Simulation summary

SrAg2AlSi in Imm2 by r²SCAN -> mean Bader effective charge QB of Sr 1.39 e, mean Bader effective charge QB of Ag -0.65 e, mean Bader effective charge QB of Al 1.14 e, mean Bader effective charge QB of Si -1.22 e
MgPdZnGa2 in P2_1/m by r²SCAN -> mean Bader effective charge QB of Mg 1.59 e, mean Bader effective charge QB of Pd -1.19 e, mean Bader effective charge QB of Zn -0.45 e, mean Bader effective charge QB of Ga 0.03 e
Rh2ZnGa in P4/mmm by r²SCAN -> mean Bader effective charge QB of Rh -0.58 e, mean Bader effective charge QB of Zn 0.47 e, mean Bader effective charge QB of Ga 0.69 e
Ta2MnB2 in Immm by r²SCAN -> mean Bader effective charge QB of Ta 1.21 e, mean Bader effective charge QB of Mn 0.03 e, mean Bader effective charge QB of B -1.22 e
RhPtBi2 in P-3m1 by r²SCAN -> mean Bader effective charge QB of Rh -0.44 e, mean Bader effective charge QB of Pt -0.75 e, mean Bader effective charge QB of Bi 0.59 e
Ru2AlSn in Fm-3m by r²SCAN -> mean Bader effective charge QB of Ru -1.31 e, mean Bader effective charge QB of Al 1.96 e, mean Bader effective charge QB of Sn 0.67 e
Sc2Pt4AlSi in Amm2 by r²SCAN -> mean Bader effective charge QB of Sc 1.70 e, mean Bader effective charge QB of Pt -1.56 e, mean Bader effective charge QB of Al 1.99 e, mean Bader effective charge QB of Si 0.85 e
Sr2Zn3In5 in Ibam by r²SCAN -> mean Bader effective charge QB of Sr 1.38 e, mean Bader effective charge QB of Zn -0.34 e, mean Bader effective charge QB of In -0.35 e